Calculated properties

According to PBE, orthorhombic MnSiB (Pmn2₁, orthorhombic) has a G of 76 GPa and a Young's modulus (Y) of 201 GPa.
At the r²SCAN level, tetragonal GdRh₂Si₂ (I4/mmm, tetragonal) shows a G of 99 GPa and a Young's modulus (Y) of 248 GPa.
At the r²SCAN level, fluorite-type platinum dialuminide (Fm3̄m, cubic) shows a G of 44 GPa and a Young's modulus (Y) of 121 GPa.
At the r²SCAN level, Ni2Pd4As3 (Amm2) shows a G of 22 GPa and a Young's modulus (Y) of 63 GPa.
According to r²SCAN, Ti4MoSi2B (Fmmm) has a G of 108 GPa and a Young's modulus (Y) of 268 GPa.
At the r²SCAN+rVV10 level, SmMgN2S (P4/nmm) shows a G of 28.9 GPa and a Young's modulus (Y) of 71.6 GPa.
According to PBE, tetragonal HfGa₄ (P4/mmm, tetragonal) has a G of 34 GPa and a Young's modulus (Y) of 90 GPa.
At the PBE level, orthorhombic PrRh₂B₂ (Fddd, orthorhombic) shows a G of 44.7 GPa and a Young's modulus (Y) of 123 GPa.
At the r²SCAN level, hexagonal VBeSi (P6₃/mmc, hexagonal) shows a G of 99 GPa and a Young's modulus (Y) of 248 GPa.
According to r²SCAN, rhombohedral NiGeO₃ (R3̄, rhombohedral) has a G of 105 GPa and a Young's modulus (Y) of 271 GPa.
According to r²SCAN, NaSr2O (Cmme) has a G of 7 GPa and a Young's modulus (Y) of 17 GPa.
At the r²SCAN level, orthorhombic Ru₂SiP (Pmn2₁, orthorhombic) shows a G of 131 GPa and a Young's modulus (Y) of 333 GPa.
According to r²SCAN, bct protactinium has a G of 47 GPa and a Young's modulus (Y) of 121 GPa.
At the r²SCAN level, CsAuCl2 (Pa-3) shows a G of 2 GPa and a Young's modulus (Y) of 5 GPa.
According to r²SCAN, Cr3Si-type Nb₃Sb has a G of 87 GPa and a Young's modulus (Y) of 225 GPa.
According to PBE, orthorhombic CeHf₃N₅ (Cmcm, orthorhombic) has a G of 129 GPa and a Young's modulus (Y) of 319 GPa.